DFT results

WTi2Al3 in Amm2, No. 38 (uniaxial strain ∥ [001]: -2.4%) was studied in SCAN+rVV10, where its DOS within ~0.2 eV of E_F equals 0.648 states/eV per atom.